Simulation summary

Formula  Space group  System  Functional  Remark  Surface energy γ [J/m2]
WRh5  Amm2  (010) surface, 8.2 Å film  r²SCAN+SOC  -  2.87
lithium azide (LiN₃)  C2/m, #12  (0 1 0) face, slab thickness = 6.6 Å  PBEsol+D3(BJ)  doubtful: it includes the strain energy of another functional's geometry  0.46
Zn₅SSe₂Te₂  Cm, #8  (0 1 0) face, slab thickness = 6.1 Å  DFT (PBEsol)  -  0.39
VPt₄  I4/m, #87  (1 1 0) face, slab thickness = 4.3 Å  r²SCAN+SOC  doubtful: it includes the strain energy of another functional's geometry  2.37
BaRuIrGe₂  I-4m2, #119  (1 0 0) face, slab thickness = 8.5 Å  HSE06 hybrid DFT  doubtful: it includes the strain energy of another functional's geometry  1.42
Bi₃Te₂Se₂  C2/m, #12  (0 0 1) face, slab thickness = 14.8 Å  PET-OMat-S (machine-learned potential)  -  0.13
TaW₄  I4/m, #87  (1 0 0) face, slab thickness = 14.2 Å  PET-OMat-S (machine-learned potential)  -  3.45
BaYIn₂  P4/mmm, #123  (1 1 0) face, slab thickness = 13.8 Å  HSE06 hybrid DFT  doubtful: it includes the strain energy of another functional's geometry  0.65
Ag3BrI2  Imm2  (010) surface, 6.7 Å film  r2SCAN meta-GGA  -  0.10
HfPd₆Zn₅  Cmmm, #65  (0 1 0) face, slab thickness = 12.0 Å  rev-vdW-DF2  doubtful: it includes the strain energy of another functional's geometry  1.58
KGaSe₂  C2/c, #15  (0 0 1) face, slab thickness = 16.1 Å  r²SCAN+rVV10  -  0.44
Fe₃Si₄  C2/m, #12  (0 0 1) face, slab thickness = 4.4 Å  HSE06 hybrid DFT  doubtful: it includes the strain energy of another functional's geometry  1.67
MnPt₇Si₂  I4/mmm, #139  (1 0 0) face, slab thickness = 7.9 Å  PET-OMat-S (machine-learned potential)  not the ground state  1.73
Cu₂HgSiS₂Se₂  Fmm2, #42  (1 1 0) face, slab thickness = 8.3 Å  PET-OMAD-S (machine-learned potential)  -  0.57
Mg₃SeTe₂  Cc, #9  (0 1 0) face, slab thickness = 20.0 Å  WC  doubtful: it includes the strain energy of another functional's geometry  0.47
Ag₃Cu₂Al₂  R3m, #160  (11-20) face, slab thickness = 7.0 Å  r2SCAN meta-GGA  -  1.07
In₃Se₂S₂  C2/m, #12  (1 1 0) face, slab thickness = 14.8 Å  BEEF-vdW  doubtful: it includes the strain energy of another functional's geometry  0.31
TiNbCN  C2/m, #12  (1 1 0) face, slab thickness = 7.8 Å  MACE-MPA-0 (machine-learned potential)  -  2.21
In₄GaAs₅  I-4m2, #119  (1 0 0) face, slab thickness = 6.4 Å  r2SCAN meta-GGA  -  0.63
Ca₂Ir₂In  P4/mbm, #127  (1 0 0) face, slab thickness = 10.3 Å  DFT (PBEsol)  -  1.20
Co₂Ni₂Cu  P-3m1, #164  (10-10) face, slab thickness = 4.3 Å  optPBE-vdW  doubtful: it includes the strain energy of another functional's geometry  2.45
NaSnF₂Cl  P2₁/m, #11  (0 0 1) face, slab thickness = 7.7 Å  DFT-LDA  doubtful: it includes the strain energy of another functional's geometry  0.34
CaScCu2Ga2  P-3m1  (11-20) surface, 4.3 Å film  DFT (PBEsol)  -  1.43
SrAg₂GeS₄  Pmn2₁, #31  (1 1 0) face, slab thickness = 10.6 Å  SevenNet-l3i5 (machine-learned potential)  -  0.18
CaHgSn  P6₃mc, #186  (10-10) face, slab thickness = 8.3 Å  BEEF-vdW  doubtful: it includes the strain energy of another functional's geometry  0.73
BaMg2PtAu  I4mm  (100) surface, 6.6 Å film  HSEsol  doubtful: it includes the strain energy of another functional's geometry  0.86
Fe₈Al₂Si  C2/m, #12  (0 0 1) face, slab thickness = 10.6 Å  N12  doubtful: it includes the strain energy of another functional's geometry  2.97
BaNiGe  Cmce, #64  (0 0 1) face, slab thickness = 15.4 Å  MACE-MPA-0 (machine-learned potential)  -  0.85
Si₄C  R-3m, #166  (11-20) face, slab thickness = 3.5 Å  AM05  doubtful: it includes the strain energy of another functional's geometry  0.87
TaIrSi  Pnma, #62  (0 0 1) face, slab thickness = 14.5 Å  HSE12s  doubtful: it includes the strain energy of another functional's geometry  3.40
VNbO4  C2/m  (110) surface, 7.3 Å film  DFT (PBEsol)  -  0.76
In₃Al₂PSb₄  R3m, #160  (11-20) face, slab thickness = 4.4 Å  HSE12s  doubtful: it includes the strain energy of another functional's geometry  0.42